formula  method  interfacial work of separation [J m-2]  shortest nearest-neighbor distance across the interface [Å]  contact potential difference [eV]
YSi(010)/Cu2GeTe3(010) interface  r²SCAN+rVV10  1.39  2.24  -2.15